DFT results

r2SCAN meta-GGA gives an ordered alloy with In substituting for 1 of 16 Ge atoms in Ge in Fd-3m (neutral Ge15In cell of symmetry F-43m, in shear on (111) along [11-2], other stresses relaxed) a Ge–Ge distance for the most elongated Ge–Ge neighbor pair under 17.5% shear strain of 2.501 Å, a Ge–Ge distance for the most elongated Ge–Ge neighbor pair under 21% shear strain of 2.514 Å, a Ge–Ge distance for the most elongated Ge–Ge neighbor pair under 24.5% shear strain of 2.526 Å, a Ge–Ge distance for the most elongated Ge–Ge neighbor pair under 25.9% shear strain of 2.531 Å, a Ge–Ge distance for the most elongated Ge–Ge neighbor pair under 28% shear strain of 2.536 Å and a Ge–Ge distance for the most elongated Ge–Ge neighbor pair under 31.5% shear strain of 2.546 Å.